Calculated properties

Q: What does rev-vdW-DF2 give for the band of the symmetric C-H stretch of CH3 bonded to C (2 modes per cell) at the reacting site after the step Ru(dmbd)(CO)3 → Ru(dmbd)(CO)2* + CO* (dmbd = 2,3-dimethylbutadiene) on clean Al(111) surface (in-plane cell area of 1.1 nm²) (remark: the product may have lower forms)?
A: The mean length of the stretching bonds is 1.105 Å.

Q: What does DLPNO-CCSD(T)/CBS//B3LYP-D4 plus ωB97M-V/SMD solvation give for Si–C bond cleavage by HF in the low-k organosilicate cluster model Si(OH)3-CH3 in aqueous solution (no extra explicit H2O, [etchant] = 1 M, associative mechanism) (remark: this method missed its lab check)?
A: The Gibbs energy of the reactant complex relative to the separated reactants (25 °C) is 6.0 kJ/mol, the Gibbs energy of the first transition state relative to the separated reactants (Si-F forms and H transfer, 25 °C) is 109.2 kJ/mol, the Gibbs energy of the intermediate relative to the separated reactants (adduct, 25 °C) is 59.9 kJ/mol, the Gibbs energy of the second transition state relative to the separated reactants (Si-C breaks and H transfer, 25 °C) is 167.0 kJ/mol and the Gibbs energy of the product complex relative to the separated reactants (25 °C) is -112.9 kJ/mol.

Q: What does rev-vdW-DF2 give for the reaction SiH3N(CH3)2* → N(CH3)2* + SiH3* on Si-terminated MnP-type RhSi(011) (axes b < a < c) precovered with 7.6 Cl per nm² (in-plane cell area 1.58 nm²) (remark: this method missed its lab check on clean surfaces' barriers; the layer rearranges into a higher form than its reference, and a lower one may exist)?
A: The activation barrier from the adsorbed reactant is 0.47 eV.

Q: What does harmonic transition-state theory on rev-vdW-DF2 give for the reaction CH3CH(CH3)OH* → CH3C(CH3)OH* + H* on Mo(110) precovered with 10.7 CO per nm² (1.12 nm² cell) (remark: this method missed its lab check on clean surfaces' barriers; the barrier may be too high, as the path starts above the reactants' lowest state; the layer rearranges into a higher form than its reference, and a lower one may exist; the barrier may be too low, as DFT didn't follow the whole path; may be too fast, as any rise to the separated fragments isn't counted)?
A: The log10 of the forward rate constant in s⁻¹ (200 °C) is -3.0, the log10 of the forward rate constant in s⁻¹ (300 °C) is -0.6, the log10 of the forward rate constant in s⁻¹ (400 °C) is 1.0 and the log10 of the reaction probability per collision from the gas (300 °C, if the layer doesn't block it) is -14.5.

Task: estimate the r²SCAN+rVV10 result for an F atom (bonded to Si of the surface; one of 3 alike) of reacted NF3 (split into N (on N) and 3 × F (on Si)) on bare β-Si3N4(0001) (coverage 0.67 per nm²) (remark: the surface is metastable, as it has a lower form; other products may be lower).
Answer: bond length F-Si (to the surface) 1.57 Å and height above the adsorbate-free surface's top heavy atom 1.1 Å

Task: estimate the r²SCAN result for an O atom (bonded to 4 In; to 3 In without the defect; 3.57 Å from the defect) at an O vacancy holding one H (charge -1; as H on metal; the missing O was bonded to 2 In and 1 Ga; nearest metals In at 1.6 Å, In at 2.1 Å, Ga at 2.4 Å, Zn at 3.6 Å and In at 3.9 Å) in In-Ga-Zn oxide (amorphous, 10:1:1 metal atomic ratio) (remark: not checked against measurements; a learned potential made the glass; it may ionize in a larger cell; metals trap two of the electrons, and in HSE06 such forms are almost never as stable as charge +1; without the cell's charged background, about 0.2 eV higher per unit of positive charge; with the core hole its sign may differ).
Answer: initial-state O 1s binding-energy shift (relative to its element's mean in the defect-free film) 0.22 eV and initial-state O 1s binding-energy shift (relative to the same atom without the defect) 0.18 eV

Task: estimate the r²SCAN ΔSCF on r²SCAN+rVV10 geometries result for an O atom (in C2CoNO3; bonded to C; one of 2 alike) of the adsorbed product of the step Co(CO)3(NO) → Co(CO)2(NO)* + CO on hydroxylated m-HfO2(-111) with terminal and bridging OH coverages of 2.3 and 2.3 nm⁻² (adsorbate coverage of 0.76 per nm²) (remark: not checked against measurements; the product may have lower forms; less sure, as electrons probably drifted into a level that the hole pulls down).
Answer: core-level O 1s binding-energy shift (relative to O bonded to C in gaseous Co(CO)3(NO)) -1.83 eV and final-state (screening) part of the O 1s shift (relative to O bonded to C in gaseous Co(CO)3(NO)) -1.24 eV

Q: What does HSE06 give for the Al_Y–Al_Y center in cubic Y2O3 in Ia-3 (charge +1, spin 1/2, on the Y site with 6 O at a mean 2.28 Å and the Y site with 6 O at a mean 2.28 Å, about C1 symmetry, nucleus: O with 1 Al at 1.85 Å and 3 Y at 2.34 to 2.38 Å, 2.48 Å from the atom with the most spin) (remark: a lower, rearranged state exists)?
A: The isotropic ¹⁷O hyperfine coupling a is -24.9 MHz, the axial ¹⁷O hyperfine coupling b (A∥ = a + 2b) is -16.8 MHz, the quadrupole coupling eQVzz/h of ¹⁷O is -1.46 MHz, the field-gradient asymmetry η is 0.31, the net spin on the atom (in its Voronoi cell) is 0.096 electrons and the net s spin on the atom (in its PAW sphere) is 0.004 electrons.

Q: What does PBE0-D3(BJ)//ωB97X-D3(BJ) give for the protolytic elimination of HF from WF6 + CH3SH to form W(CH3S)F5 in the gas phase (remark: the same calculation in ωB97M-V missed its lab check on activation energies)?
A: The activation enthalpy at 298 K (from separated reactants, singlet path) is 81.9 kJ/mol.

Task: estimate the DD-r²SCAN result for the P_Si–C_N center in sinoite (Si2N2O) (lowest formation energy configuration for each q) (remark: the pair may not be bound; not checked against measurements).
Answer: transition level above valence band (0/-2) 6.68 eV, pressure coefficient of the transition level's height above the valence band (0/-2) 48 meV/GPa and pressure coefficient of the transition level's depth below the conduction band (0/-2) 15 meV/GPa

Task: estimate the harmonic transition-state theory on optB88-vdW//rev-vdW-DF2 result for SiH2I2* → SiHI2* + H* on Si-terminated C54-TiSi2(111) (8.8 preadsorbed Si/nm²) (in-plane cell area 1.36 nm²) (remark: the same calculation in rev-vdW-DF2 missed its lab check on clean surfaces' barriers).
Answer: log10 of the forward rate constant in s⁻¹ (200 °C) 4.5, log10 of the forward rate constant in s⁻¹ (300 °C) 5.9, log10 of the forward rate constant in s⁻¹ (400 °C) 7.0, log10 of the backward rate constant in s⁻¹ (300 °C, per site at unit coverages) 1.1 and log10 of the reaction probability per collision from the gas (300 °C) -5.5

Q: What does r²SCAN give for an O atom (bonded to 3 Ga; 3.83 Å from the defect) at an O vacancy (charge +2; the missing O was bonded to 3 Ga; nearest metals Ga at 2.0 Å, Ga at 2.1 Å, Ga at 2.7 Å, Ga at 2.7 Å and Zn at 3.2 Å) in Ga-Zn-O in the amorphous phase (Ga:Zn at. ratio 5:1) (remark: not checked against measurements; a learned potential made the glass; without the cell's charged background, about 0.2 eV higher per unit of positive charge; with the core hole its sign may differ)?
A: The initial-state O 1s binding-energy shift (relative to its element's mean in the defect-free film) is 0.08 eV and the initial-state O 1s binding-energy shift (relative to the same atom without the defect) is 0.18 eV.

Task: estimate the HSE06 result for a Si atom (bonded to 1 H at 1.57 Å, 2 O at 1.61 to 1.67 Å and 1 Zr at 2.83 Å; bonded to the added H; 0.2 Å into the amorphous SiO2 from the interface) at an O vacancy with added H (charge -1; 0.3 Å into the amorphous SiO2 from the interface) in a stack of orthorhombic Hf0.5Zr0.5O2(100)/amorphous SiO2 stack (remark: one small model of the interface; the alloy is an ordered stand-in; atoms move off their sites).
Answer: intrinsic-atomic-orbital (IAO) charge of Si (ground state) 0.88 e

Task: estimate the r²SCAN result for Re_i migration in Ta5N6 in P63/mcm (remark: not checked against measurements; the ideal crystal is unstable in this method; a lower path may be missing; may be a little too low, as the path may rely on the cell's periodic images).
Answer: migration barrier (within the (001) plane) 3.71 eV, upper bound on the migration barrier (in all three dimensions) 5.13 eV and solution energy at the highest saddle (against bulk Re) 8.11 eV

Task: estimate the r²SCAN+rVV10 result for a free-standing Hf0.5Zr0.5O2 slab (parent phase: antipolar orthorhombic Pbca, orientation: (001), cation layers: 2) (indices based on a 10.0 × 5.2 × 5.1 Å unit cell, layered Hf/Zr ordering, bare surfaces) (remark: not checked against measurements; the film left that phase as it relaxed, and what it became depends on the search).
Answer: mean bond length in cation layer 1 (counted from the surface, mean of both faces) 2.037 Å

Q: What does harmonic transition-state theory on rev-vdW-DF2 give for Cl transfer to the surface (MoOCl4* → MoOCl3* + Cl*) on the Si-terminated Mo3Si(110) slab with a preadsorbed I layer of 5.2 atoms nm⁻² (in-plane cell area 1.35 nm²) (remark: this method missed its lab check on clean surfaces' barriers; any barrier to entering the layer is left out; only an estimate, as no saddle converged; may be too fast, as any rise to the separated fragments isn't counted)?
A: The log10 of the reaction probability per collision from the gas (300 °C, if the layer doesn't block it) is 0.0.

Task: estimate the LAK on r²SCAN geometries result for an O atom (bonded to 2 In and 1 Ga; 2.96 Å from the defect) (the higher in coupling of 2 such) at interstitial H (charge -1; as H on metal; nearest metals In at 1.8 Å, In at 2.0 Å, Ga at 3.1 Å, Ga at 3.5 Å and Ga at 3.7 Å) in In-Ga-O in the amorphous phase (In:Ga at. ratio 1:1) (remark: such values missed their lab check; a learned potential made the glass; usually not the lowest form at this charge).
Answer: quadrupole coupling C_Q of ¹⁷O 4.36 MHz

Task: estimate the RPBE-D3//r²SCAN+rVV10 result for Ta(NMe2)5 adsorbed on bare Cu2O(111) (coverage 0.81 × 10¹⁴ cm⁻², molecular state) (remark: not checked against measurements).
Answer: adsorption energy (negative if bound) -2.61 eV

Task: estimate the LAK ΔSCF on r²SCAN geometries result for an O atom (neighbours Ga at 1.81 Å (which has 4 O), Ga at 1.86 Å (5 O), Ga at 2.15 Å (5 O)) in Ga2O3 in the amorphous phase (quenched sample no. 6, free of defects) (remark: not checked against measurements; a learned potential made the glass).
Answer: core-level O 1s binding-energy shift (relative to its element's mean in the defect-free film) -0.66 eV

Task: estimate the DD-r²SCAN result for Mg on Si's site next to Mg on Si's site in 4H-SiC in P63mc (on the hexagonal site of Si and the quasi-cubic site of Si, net spin 2 μB at charge 0 and 3 μB at charge -1, in a metastable form at charge 0) (remark: may be a broken-symmetry spin state; the spin is unsure).
Answer: transition level above valence band (0/-1) 0.71 eV and transition level below conduction band (0/-1) 2.79 eV

Task: estimate the HSE06 on r²SCAN geometries result for Zn_i at the Ga core of the Lomer edge dislocation in GaAs in F-43m (Burgers vector 1/2⟨110⟩, line along ⟨110⟩, glide plane (001), core structure: 5/7 ring, one defect per 16.0 Å of line) (remark: not checked against measurements; the crystal between the cell's cores is strongly sheared).
Answer: most stable charge state (at the core, Fermi level 47% of the way up the gap) 2 e, most stable charge state (in the bulk, Fermi level 47% of the way up the gap) 2 e and transition level above the bulk valence band (+2/0, in the bulk) 0.78 eV

Q: What does PBE0-D3(BJ)//ωB97X-D3(BJ) give for the gas-phase dissociative ionization e⁻ + TeH(hmds) → Te(hmds)⁺ + H + 2 e⁻ (hmds: bis(trimethylsilyl)amido) (remark: not checked against measurements)?
A: The thermochemical threshold energy at 0 K is 9.60 eV.

Q: What does ωB97X-D3(BJ) give for the gas-phase abstraction Ru(Me-amd)2(CO)2 + H → Ru(CH3NC(CH3)NCH2)(Me-amd)(CO)2 + H2 (Me-amd: N,N'-dimethylacetamidinate)?
A: The reaction entropy at 298 K and 1 bar is 9.2 J/(mol K).

Q: What does rev-vdW-DF2 give for the reaction Al(CH3)* → Al* + CH3* on Al-terminated D023-ZrAl3(110) (remark: this method missed its lab check)?
A: The activation barrier from the adsorbed reactant is 0.81 eV.

Task: estimate the DD-PBE0 on HSE06 geometries result for Hg_Ge in argutite (GeO2) (charge +1, spin 1/2, about D2h symmetry, nucleus: Ge with 6 O at 1.84 to 1.92 Å, 2.96 Å from the atom with the most spin, mean of 2 alike) (remark: the isotropic part lacks core polarization).
Answer: isotropic ⁷³Ge hyperfine coupling a 2.42 MHz and axial ⁷³Ge hyperfine coupling b (A∥ = a + 2b) -0.04 MHz

Q: What does HISS give for a complex of added F and an N dangling bond (two Si nearest neighbors) in the vicinity of the Si3N4/Si(001) interface (in the amorphous Si3N4, 4.1 Å away from interface 2) (remark: one site in one model; the site was built around H, so may be tight; a lower structure may be missing; not checked against measurements)?
A: The passivation reaction energy (negative if exothermic) exchanging atoms with F2 molecules (Fermi level at mid-gap of Si) is -0.21 eV and the passivation reaction energy (negative if exothermic) from HF, releasing 1/2 H2 (Fermi level at mid-gap of Si) is 2.83 eV.

Task: estimate the r²SCAN+rVV10 result for Hf0.25Zr0.75O2 (polar orthorhombic Pca2₁) doped with Al on 6.25% of the cation sublattice and charge-balanced by vacancies on 1.56% of O sites (zero stress, single Zr23Hf7Al2O63 SQS, lowest-energy unconstrained switching path found, 32 f.u. reversed).
Answer: volume per cation site (at the transition state) 33.56 Å³ and computed band gap (at the transition state) 4.04 eV

Task: estimate the HSE06 result for oxygen interstitial close to the amorphous HfO2/amorphous InGaZn4O7 interface (0.3 Å into amorphous HfO2 from interface 2, bonded to 1 O at charge +2 and to 1 Hf + 1 In + 1 Zn at charge -2) (remark: one site in one model; a metastable level; includes a wider rearrangement of the stack; the defect moves or rebonds away from this site; not converged with the cell's size; this method missed its lab check; includes rebonding).
Answer: mass-weighted displacement ΔQ between the charge states (0/-1) 6.5 amu^½ Å

Task: estimate the CCSD(T) with measured sublimation enthalpies result for the reaction IrCp(CO)2(g) + 11/4 O3(g) → Ir(s) + 3/4 CpH(g) + 5/4 CO2(g) + 2 CO(g) + 11/4 O2(g) + 1/4 H2O(g).
Answer: reaction enthalpy at 298 K -9.37 eV

Q: What does HSE06 give for the Mn_Ga–Ca_Ga center in GaN (lowest formation energy configuration for each q) (remark: not checked against measurements)?
A: The relaxation volume (charge -1, Fermi level at the valence band top) is 12.2 Å³, the relaxation volume (charge -1, Fermi level at the conduction band bottom) is 6.1 Å³, the slope of the formation energy with tensile biaxial strain in the (001) plane (charge -1, Fermi level at the valence band top) is -285 meV/%, the slope of the formation energy with tensile strain under uniaxial stress along [100] (charge -1, Fermi level at the valence band top, minimum over orientations) is -107 meV/% and the slope of the formation energy with tensile strain under uniaxial stress along [100] (charge -1, Fermi level at the valence band top, maximum over orientations) is -92 meV/%.

Task: estimate the r²SCAN-D4/SMD//B3LYP-D4 result for H3PO4-assisted hydrolysis of the Si–N bond in the SiBN cluster model Si(NH2)3-NHBH2 in aqueous solution (3 additional explicit water molecules, 1 M etchant, associative mechanism) (remark: this method missed its lab check; the change with temperature is unreliable; probably overstates the barrier, as another protonated group would leave first; ωB97M-V's Si-N barriers are far below those from measured etch rates).
Answer: log10 of the Eyring rate per bond in s⁻¹ (80 °C, 1 mol/L of etchant) -1.0 and log10 of the Eyring rate per bond in s⁻¹ (160 °C, 1 mol/L of etchant) 1.7

Q: What does HSE06 give for the N_S–F_S center in 2H-MoS2 (2H polytype, at the measured lattice, charge -1, Cs symmetry, local vibrational mode: the highest of 5)?
A: The harmonic wavenumber is 596 cm-1.